GaSb3N4 in #215 by DFT (PBE) => volume 17.1 Å³ per atom